Simulation summary

WV2S4Se2 (space group P3m1) by DFT (LDA) -> net spin moment 0.15 μB/atom